Relaxed structures from a DFT study of Mo at the coherent interface of Ir(111) with Ru(0001)

They can include metastable forms and reference structures, such as a clean host or a free molecule. Learned potentials proposed many of the starting structures, and made any amorphous part.

A periodic cell (Ir71MoRu48), relaxed in r2SCAN with the first 24 atoms held:
120
Lattice="8.1561 4.7089 0 -8.1561 4.7089 0 0 0 21.8295" pbc="T T T"
Ru -1.365 2.355 18.34
Ru 1.353 2.355 18.34
Ru 4.072 2.355 18.34
Ru -5.443 4.709 18.34
Ru -2.725 4.709 18.34
Ru -0.006 4.709 18.34
Ru 2.713 4.709 18.34
Ru 5.431 4.709 18.34
Ru 8.15 4.709 18.34
Ru -1.365 7.064 18.34
Ru 1.353 7.064 18.34
Ru 4.072 7.064 18.34
Ir -0.006 1.57 20.512
Ir 2.712 1.57 20.512
Ir -4.084 3.924 20.512
Ir -1.365 3.924 20.512
Ir 1.353 3.924 20.512
Ir 4.072 3.924 20.512
Ir 6.791 3.924 20.512
Ir -2.725 6.279 20.512
Ir -0.006 6.279 20.512
Ir 2.713 6.279 20.512
Ir 5.431 6.279 20.512
Ir 1.353 8.633 20.512
Ir 1.352 0.786 0.93
Ir -2.724 3.14 0.936
Ir -0.006 3.14 0.93
Ir 2.713 3.14 0.933
Ir 5.432 3.138 0.93
Ir -4.083 5.494 0.93
Ir -1.365 5.494 0.93
Ir 1.355 5.495 0.929
Ir 4.073 5.495 0.93
Ir 6.791 5.495 0.93
Ir -0.005 7.849 0.933
Ir 2.714 7.849 0.93
Ir -4.081 2.356 3.15
Ir -1.367 2.356 3.15
Ir 1.352 2.357 3.149
Ir 4.073 2.352 3.149
Ir -5.454 4.716 3.126
Ir -2.724 4.708 3.15
Ir 0.006 4.716 3.127
Ir 2.717 4.712 3.149
Ir 5.432 4.696 3.126
Ir 8.148 4.711 3.149
Ir -1.364 7.061 3.148
Ir 1.358 7.066 3.149
Ir -2.725 1.58 5.379
Ir -0.004 1.567 5.365
Ir 2.711 1.567 5.365
Ir -4.075 3.919 5.378
Ir -1.375 3.919 5.378
Ir 1.351 3.926 5.365
Ir 4.074 3.925 5.365
Ir 6.787 3.925 5.365
Ir -2.726 6.282 5.365
Ir -0.006 6.276 5.365
Ir 2.709 6.277 5.366
Ir 1.354 8.635 5.365
Ir -1.375 0.801 7.579
Ir 1.353 0.784 7.578
Ir -5.426 3.14 7.579
Mo -2.726 3.139 7.57
Ir -0.025 3.138 7.579
Ir 2.712 3.14 7.58
Ir 5.431 3.14 7.578
Ir -4.075 5.478 7.579
Ir -1.376 5.479 7.579
Ir 1.352 5.494 7.578
Ir 4.081 5.509 7.579
Ir -0.006 7.848 7.58
Ir -4.079 2.358 9.821
Ir -1.37 2.357 9.821
Ir 1.354 2.352 9.826
Ir 4.074 2.356 9.827
Ir -5.446 4.712 9.828
Ir -2.725 4.704 9.821
Ir -0.002 4.712 9.827
Ir 2.71 4.71 9.827
Ir 5.432 4.705 9.828
Ir 8.152 4.71 9.827
Ir -1.367 7.066 9.826
Ir 1.353 7.061 9.827
Ru -0.006 1.566 12.015
Ru 2.713 1.567 11.998
Ru -4.089 3.923 12.002
Ru -1.367 3.924 12.002
Ru 1.347 3.92 11.998
Ru 4.068 3.926 11.998
Ru 6.788 3.926 11.998
Ru -2.728 6.281 12.015
Ru -0.013 6.276 11.998
Ru 2.706 6.275 12.015
Ru 5.428 6.275 12.002
Ru 1.353 8.629 11.998
Ru -1.368 2.353 14.11
Ru 1.353 2.353 14.11
Ru 4.07 2.355 14.11
Ru -5.446 4.708 14.112
Ru -2.727 4.708 14.11
Ru -0.008 4.708 14.112
Ru 2.709 4.707 14.11
Ru 5.429 4.708 14.112
Ru 8.149 4.707 14.11
Ru -1.367 7.064 14.11
Ru 1.35 7.062 14.11
Ru 4.07 7.062 14.11
Ru -0.007 1.569 16.232
Ru 2.711 1.57 16.23
Ru -4.085 3.923 16.229
Ru -1.368 3.923 16.229
Ru 1.352 3.923 16.229
Ru 4.069 3.923 16.229
Ru 6.79 3.923 16.23
Ru -2.726 6.278 16.232
Ru -0.008 6.279 16.229
Ru 2.711 6.278 16.232
Ru 5.43 6.278 16.23
Ru 1.351 8.632 16.229

A periodic cell (Ir71MoRu48), relaxed in r2SCAN with the first 24 atoms held:
120
Lattice="8.1561 4.7089 0 -8.1561 4.7089 0 0 0 21.8295" pbc="T T T"
Ru -1.365 2.355 18.34
Ru 1.353 2.355 18.34
Ru 4.072 2.355 18.34
Ru -5.443 4.709 18.34
Ru -2.725 4.709 18.34
Ru -0.006 4.709 18.34
Ru 2.713 4.709 18.34
Ru 5.431 4.709 18.34
Ru 8.15 4.709 18.34
Ru -1.365 7.064 18.34
Ru 1.353 7.064 18.34
Ru 4.072 7.064 18.34
Ir -0.006 1.57 20.512
Ir 2.712 1.57 20.512
Ir -4.084 3.924 20.512
Ir -1.365 3.924 20.512
Ir 1.353 3.924 20.512
Ir 4.072 3.924 20.512
Ir 6.791 3.924 20.512
Ir -2.725 6.279 20.512
Ir -0.006 6.279 20.512
Ir 2.713 6.279 20.512
Ir 5.431 6.279 20.512
Ir 1.353 8.633 20.512
Ir 1.356 0.784 0.934
Ir -2.724 3.14 0.932
Ir -0.005 3.14 0.933
Ir 2.714 3.14 0.93
Ir 5.432 3.139 0.931
Ir -4.084 5.494 0.931
Ir -1.365 5.496 0.934
Ir 1.354 5.494 0.93
Ir 4.071 5.493 0.934
Ir 6.792 5.494 0.932
Ir -0.006 7.849 0.931
Ir 2.713 7.849 0.931
Ir -1.364 2.355 3.149
Ir 1.354 2.355 3.144
Ir 4.073 2.356 3.147
Ir -5.443 4.71 3.145
Ir -2.723 4.709 3.145
Ir -0.005 4.709 3.144
Ir 2.715 4.711 3.145
Ir 5.433 4.71 3.144
Ir 8.151 4.71 3.145
Ir -1.365 7.063 3.145
Ir 1.355 7.064 3.147
Ir 4.074 7.064 3.144
Ir -4.093 3.929 5.348
Ir 1.361 3.929 5.347
Ir -1.366 8.623 5.348
Ir -0.009 1.57 5.367
Ir 2.709 1.571 5.366
Ir -1.367 3.921 5.367
Ir 4.074 3.925 5.366
Ir -2.726 6.275 5.366
Ir -0.007 6.275 5.365
Ir 2.715 6.28 5.366
Ir 5.433 6.28 5.367
Ir 1.349 8.634 5.366
Ir -1.366 0.792 7.593
Ir 1.356 0.783 7.579
Ir -2.719 3.136 7.593
Ir -0.013 3.136 7.592
Ir 2.712 3.14 7.579
Ir 5.432 3.139 7.578
Ir -4.085 5.493 7.579
Ir -1.365 5.497 7.579
Ir 1.354 5.493 7.579
Ir 4.069 5.492 7.579
Ir -0.008 7.848 7.579
Ir 2.713 7.849 7.578
Ir -0.015 0.013 9.829
Ir -4.068 2.357 9.829
Mo -1.365 2.355 9.827
Ir 1.337 2.356 9.829
Ir 4.072 2.354 9.828
Ir -5.444 4.71 9.829
Ir -2.719 4.695 9.829
Ir -0.013 4.695 9.829
Ir 2.713 4.709 9.829
Ir 5.441 4.723 9.829
Ir -1.365 7.063 9.829
Ir 1.353 7.064 9.828
Ru -0.008 1.567 11.999
Ru 2.709 1.569 11.999
Ru -4.084 3.92 11.998
Ru -1.369 3.925 11.999
Ru 1.347 3.92 11.998
Ru 4.069 3.922 11.998
Ru 6.787 3.926 11.998
Ru -2.729 6.276 11.999
Ru -0.009 6.276 11.999
Ru 2.709 6.278 11.998
Ru 5.425 6.275 12
Ru 1.349 8.63 11.999
Ru -4.088 2.36 14.111
Ru -1.367 2.354 14.099
Ru 1.353 2.36 14.112
Ru 4.071 2.354 14.111
Ru -5.446 4.708 14.111
Ru -2.733 4.707 14.112
Ru -0.001 4.707 14.112
Ru 2.712 4.708 14.111
Ru 5.434 4.703 14.111
Ru 8.144 4.703 14.112
Ru -1.368 7.062 14.112
Ru 1.352 7.063 14.111
Ru -0.009 1.57 16.229
Ru 2.712 1.568 16.232
Ru -4.085 3.923 16.233
Ru -1.367 3.922 16.229
Ru 1.351 3.923 16.233
Ru 4.069 3.923 16.232
Ru 6.789 3.925 16.233
Ru -2.726 6.279 16.232
Ru -0.008 6.279 16.232
Ru 2.711 6.277 16.232
Ru 5.431 6.279 16.23
Ru 1.353 8.632 16.232

A slab (Ir71MoRu48), relaxed in r2SCAN with the first 24 atoms held:
120
Lattice="8.1561 4.7089 0 -8.1561 4.7089 0 0 0 32.53" pbc="T T F"
Ru -1.365 2.354 12.793
Ru 1.354 2.354 12.793
Ru 4.073 2.354 12.793
Ru -5.443 4.709 12.793
Ru -2.724 4.709 12.793
Ru -0.005 4.709 12.793
Ru 2.713 4.709 12.793
Ru 5.432 4.709 12.793
Ru 8.151 4.709 12.793
Ru -1.365 7.063 12.793
Ru 1.354 7.063 12.793
Ru 4.073 7.063 12.793
Ir -0.005 1.57 14.965
Ir 2.713 1.569 14.965
Ir -4.083 3.924 14.965
Ir -1.365 3.924 14.965
Ir 1.354 3.924 14.965
Ir 4.073 3.924 14.965
Ir 6.791 3.924 14.965
Ir -2.724 6.278 14.965
Ir -0.005 6.278 14.965
Ir 2.713 6.278 14.965
Ir 5.432 6.278 14.965
Ir 1.354 8.633 14.965
Ru -0.007 1.569 6.504
Ru 2.712 1.569 6.504
Ru -4.084 3.924 6.504
Ru -1.367 3.924 6.504
Ru 1.353 3.924 6.504
Ru 4.071 3.924 6.504
Ru 6.79 3.924 6.504
Ru -2.725 6.278 6.504
Ru -0.007 6.278 6.504
Ru 2.712 6.278 6.504
Ru 5.431 6.279 6.504
Ru 1.353 8.633 6.504
Ru -1.365 2.354 8.545
Ru 1.353 2.354 8.545
Ru 4.072 2.354 8.545
Ru -5.443 4.709 8.546
Ru -2.725 4.709 8.545
Ru -0.006 4.709 8.546
Ru 2.713 4.709 8.545
Ru 5.431 4.709 8.546
Ru 8.15 4.709 8.545
Ru -1.366 7.063 8.545
Ru 1.353 7.063 8.545
Ru 4.072 7.063 8.545
Ru -0.008 1.568 10.675
Ru 2.711 1.568 10.675
Ru -4.086 3.922 10.676
Ru -1.367 3.922 10.676
Ru 1.352 3.923 10.675
Ru 4.07 3.922 10.675
Ru 6.789 3.922 10.676
Ru -2.727 6.277 10.675
Ru -0.008 6.277 10.675
Ru 2.711 6.277 10.675
Ru 5.429 6.277 10.675
Ru 1.351 8.632 10.675
Ir -1.363 0.788 17.211
Ir 1.356 0.786 17.215
Ir -5.441 3.14 17.211
Ir -2.723 3.141 17.219
Ir -0.005 3.14 17.211
Ir 2.715 3.141 17.214
Ir 5.433 3.142 17.215
Ir -4.081 5.495 17.211
Ir -1.364 5.495 17.211
Ir 1.355 5.495 17.215
Ir 4.074 5.496 17.211
Ir -0.004 7.85 17.214
Ir -0.004 0.004 19.434
Ir -4.079 2.358 19.436
Ir -1.364 2.358 19.435
Ir 1.355 2.357 19.434
Ir 4.076 2.356 19.434
Ir -5.451 4.717 19.414
Ir -2.722 4.71 19.435
Ir 0.007 4.718 19.414
Ir 2.717 4.713 19.434
Ir 5.434 4.7 19.414
Ir -1.363 7.065 19.434
Ir 1.358 7.066 19.434
Ir -2.722 1.584 21.665
Ir -0.005 1.574 21.66
Ir 2.716 1.571 21.662
Ir -6.798 3.928 21.662
Ir -4.072 3.922 21.665
Ir -1.373 3.921 21.666
Ir 1.355 3.928 21.662
Ir 4.076 3.929 21.662
Ir 6.792 3.928 21.662
Ir -2.722 6.279 21.66
Ir -0.003 6.28 21.662
Ir 2.717 6.283 21.661
Ir -1.376 0.811 23.868
Ir 1.356 0.789 23.861
Ir -5.416 3.145 23.866
Mo -2.722 3.143 23.935
Ir -0.027 3.143 23.867
Ir 2.717 3.142 23.857
Ir 5.435 3.142 23.861
Ir -4.069 5.475 23.868
Ir -1.375 5.477 23.867
Ir 1.356 5.498 23.864
Ir 4.089 5.518 23.866
Ir -0.004 7.853 23.857
Ir -4.066 2.367 26.049
Ir 1.371 2.354 26.026
Ir 4.072 2.373 26.026
Ir -5.441 4.712 26.04
Ir -0.005 4.712 26.04
Ir 2.706 4.704 26.026
Ir 5.434 4.713 26.04
Ir -1.359 7.082 26.026
Ir 1.344 7.063 26.026
Ir 0.008 9.412 26.026
Ir -1.377 2.368 26.051
Ir -2.72 4.695 26.051

A slab (Ir71MoRu48), relaxed in r2SCAN with the first 24 atoms held:
120
Lattice="8.1561 4.7089 0 -8.1561 4.7089 0 0 0 32.53" pbc="T T F"
Ru -1.365 2.354 12.793
Ru 1.354 2.354 12.793
Ru 4.073 2.354 12.793
Ru -5.443 4.709 12.793
Ru -2.724 4.709 12.793
Ru -0.005 4.709 12.793
Ru 2.713 4.709 12.793
Ru 5.432 4.709 12.793
Ru 8.151 4.709 12.793
Ru -1.365 7.063 12.793
Ru 1.354 7.063 12.793
Ru 4.073 7.063 12.793
Ir -0.005 1.57 14.965
Ir 2.713 1.569 14.965
Ir -4.083 3.924 14.965
Ir -1.365 3.924 14.965
Ir 1.354 3.924 14.965
Ir 4.073 3.924 14.965
Ir 6.791 3.924 14.965
Ir -2.724 6.278 14.965
Ir -0.005 6.278 14.965
Ir 2.713 6.278 14.965
Ir 5.432 6.278 14.965
Ir 1.354 8.633 14.965
Ru -0.007 1.569 6.504
Ru 2.712 1.569 6.504
Ru -4.085 3.923 6.503
Ru -1.366 3.924 6.504
Ru 1.353 3.923 6.503
Ru 4.071 3.924 6.504
Ru 6.79 3.923 6.503
Ru -2.725 6.278 6.504
Ru -0.007 6.278 6.504
Ru 2.712 6.278 6.504
Ru 5.43 6.278 6.504
Ru 1.353 8.633 6.504
Ru -1.366 2.354 8.545
Ru 1.353 2.354 8.545
Ru 4.072 2.354 8.544
Ru -5.443 4.708 8.545
Ru -2.725 4.708 8.545
Ru -0.006 4.708 8.545
Ru 2.713 4.708 8.545
Ru 5.431 4.708 8.545
Ru 8.15 4.708 8.545
Ru -1.365 7.063 8.545
Ru 1.353 7.063 8.544
Ru 4.072 7.063 8.545
Ru -0.008 1.568 10.676
Ru 2.711 1.568 10.675
Ru -4.086 3.922 10.675
Ru -1.367 3.923 10.676
Ru 1.351 3.922 10.675
Ru 4.07 3.922 10.675
Ru 6.789 3.922 10.675
Ru -2.727 6.277 10.675
Ru -0.008 6.277 10.675
Ru 2.711 6.277 10.675
Ru 5.429 6.277 10.676
Ru 1.351 8.632 10.675
Ir -1.363 0.787 17.214
Ir 1.358 0.785 17.217
Ir -5.44 3.141 17.212
Ir -2.721 3.14 17.213
Ir -0.005 3.139 17.214
Ir 2.714 3.14 17.212
Ir 5.434 3.141 17.212
Ir -4.082 5.494 17.212
Ir -1.363 5.497 17.217
Ir 1.355 5.494 17.212
Ir 4.072 5.494 17.217
Ir -0.004 7.85 17.212
Ir -0.003 0.004 19.432
Ir -4.079 2.356 19.432
Ir -1.362 2.357 19.44
Ir 1.355 2.357 19.432
Ir 4.076 2.356 19.427
Ir -5.443 4.713 19.428
Ir -2.72 4.71 19.432
Ir -0.003 4.71 19.432
Ir 2.719 4.713 19.428
Ir 5.436 4.713 19.432
Ir -1.362 7.063 19.428
Ir 1.357 7.066 19.427
Ir -4.093 3.933 21.634
Ir 1.368 3.933 21.635
Ir -1.362 8.621 21.634
Ir -2.72 1.573 21.667
Ir -0.005 1.573 21.668
Ir 2.711 1.577 21.659
Ir -1.363 3.924 21.668
Ir 4.082 3.928 21.659
Ir -2.723 6.274 21.659
Ir -0.001 6.274 21.659
Ir 2.721 6.286 21.659
Ir 1.35 8.637 21.659
Ir -1.361 0.804 23.912
Ir 1.36 0.785 23.875
Ir -5.438 3.148 23.857
Ir -2.707 3.134 23.912
Ir -0.016 3.134 23.911
Ir 2.715 3.148 23.857
Ir -4.085 5.493 23.857
Ir -1.362 5.5 23.875
Ir 1.362 5.492 23.857
Ir 4.072 5.494 23.875
Ir -2.715 7.849 23.857
Ir -0.008 7.849 23.857
Ir 0.012 0.009 26.041
Ir 1.357 2.345 26.041
Mo -1.361 2.357 26.036
Ir 4.077 2.357 26.042
Ir -5.432 4.709 26.04
Ir -2.709 4.721 26.041
Ir -0.013 4.718 26.041
Ir 2.711 4.709 26.041
Ir 5.425 4.72 26.041
Ir -1.36 7.074 26.04
Ir 1.358 7.067 26.042
Ir 4.078 7.053 26.041

A slab (Ir72MoRu48), relaxed in r2SCAN with the first 24 atoms held:
121
Lattice="8.1561 4.7089 0 -8.1561 4.7089 0 0 0 32.53" pbc="T T F"
Ru -1.365 2.354 12.793
Ru 1.354 2.354 12.793
Ru 4.073 2.354 12.793
Ru -5.443 4.709 12.793
Ru -2.724 4.709 12.793
Ru -0.005 4.709 12.793
Ru 2.713 4.709 12.793
Ru 5.432 4.709 12.793
Ru 8.151 4.709 12.793
Ru -1.365 7.063 12.793
Ru 1.354 7.063 12.793
Ru 4.073 7.063 12.793
Ir -0.005 1.57 14.965
Ir 2.713 1.569 14.965
Ir -4.083 3.924 14.965
Ir -1.365 3.924 14.965
Ir 1.354 3.924 14.965
Ir 4.073 3.924 14.965
Ir 6.791 3.924 14.965
Ir -2.724 6.278 14.965
Ir -0.005 6.278 14.965
Ir 2.713 6.278 14.965
Ir 5.432 6.278 14.965
Ir 1.354 8.633 14.965
Mo 5.425 4.705 4.808
Ru -2.725 1.688 6.421
Ru 3.963 3.861 6.42
Ru -1.262 8.573 6.421
Ru 0.012 1.579 6.496
Ru 2.693 1.579 6.5
Ru -4.069 3.931 6.499
Ru -1.387 3.931 6.5
Ru 1.352 3.901 6.5
Ru -2.725 6.257 6.494
Ru 0.008 6.287 6.499
Ru 2.695 6.288 6.495
Ru 1.349 8.61 6.5
Ru -5.444 4.708 8.548
Ru -2.726 4.701 8.549
Ru -0.006 4.708 8.548
Ru 1.347 7.065 8.549
Ru -0.004 0.007 8.558
Ru -1.358 2.351 8.558
Ru 1.36 2.357 8.551
Ru 2.711 4.716 8.556
Ru 5.43 4.707 8.559
Ru -4.079 7.057 8.556
Ru -1.371 7.057 8.556
Ru 4.064 7.06 8.556
Ru -0.012 1.566 10.687
Ru 2.712 1.567 10.675
Ru -4.088 3.921 10.675
Ru -1.367 3.922 10.675
Ru 1.351 3.924 10.675
Ru 4.064 3.919 10.665
Ru -2.727 6.281 10.688
Ru -0.01 6.276 10.675
Ru 2.714 6.275 10.688
Ru 5.429 6.282 10.665
Ru -1.363 8.628 10.666
Ru 1.351 8.632 10.675
Ir -1.363 0.788 17.215
Ir 1.356 0.788 17.215
Ir -5.441 3.143 17.214
Ir -2.723 3.144 17.214
Ir -0.004 3.143 17.215
Ir 2.714 3.142 17.214
Ir 5.434 3.143 17.215
Ir -4.082 5.497 17.215
Ir -1.363 5.498 17.215
Ir 1.355 5.497 17.215
Ir 4.074 5.497 17.215
Ir -0.003 7.851 17.214
Ir -0.003 0.006 19.431
Ir -4.081 2.361 19.431
Ir -1.362 2.361 19.431
Ir 1.356 2.361 19.432
Ir 4.075 2.36 19.431
Ir -5.441 4.715 19.43
Ir -2.722 4.715 19.432
Ir -0.003 4.715 19.43
Ir 2.715 4.715 19.431
Ir 5.434 4.715 19.43
Ir -1.362 7.069 19.431
Ir 1.356 7.07 19.432
Ir -2.723 1.577 21.658
Ir -0.005 1.577 21.658
Ir 2.715 1.578 21.658
Ir -6.801 3.932 21.658
Ir -4.082 3.932 21.658
Ir -1.363 3.932 21.658
Ir 1.355 3.932 21.658
Ir 4.074 3.932 21.658
Ir 6.792 3.932 21.658
Ir -2.723 6.287 21.658
Ir -0.004 6.287 21.658
Ir 2.715 6.286 21.658
Ir -1.363 0.794 23.866
Ir 1.356 0.794 23.865
Ir -5.442 3.149 23.865
Ir -2.723 3.149 23.866
Ir -0.004 3.149 23.865
Ir 2.715 3.149 23.866
Ir 5.433 3.148 23.866
Ir -4.082 5.503 23.865
Ir -1.363 5.503 23.865
Ir 1.355 5.503 23.865
Ir 4.074 5.503 23.866
Ir -0.004 7.858 23.866
Ir -0.004 0.01 26.036
Ir -4.082 2.364 26.036
Ir -1.363 2.365 26.036
Ir 1.355 2.364 26.036
Ir 4.074 2.364 26.036
Ir -5.441 4.719 26.036
Ir -2.723 4.719 26.036
Ir -0.004 4.719 26.036
Ir 2.715 4.719 26.036
Ir 5.433 4.719 26.036
Ir -1.363 7.073 26.036
Ir 1.356 7.073 26.036
